Si-Br bond scission by HF in the halogen-etched Si model cluster Si(SiH<sub>3</sub>)<sub>3</sub>-Br in water, microsolvated by 6 extra waters, 1 mol/L etchant, associative route
functional: PBE0-D3(BJ)/SMD//B3LYP-D4
remark: this method missed its lab check
free energy ΔG of the reaction intermediate referenced to infinitely separated reactants (adduct, 25 °C): 3.2 kJ mol⁻¹
ΔG of the product complex vs. separated reactants (25 °C): -15.1 kJ mol⁻¹